DFT results

crystal  system  theory  r(Ti–NH₃) [angstrom]  minimum Ti–O(H2O) bond distance [angstrom]  longest Ti–O(aqua) distance [angstrom]
[Ti(NH3)(H2O)5]³⁺(aq)  octahedral, doublet  B3LYP-D4/C-PCM with no outer waters  2.156  2.043  2.090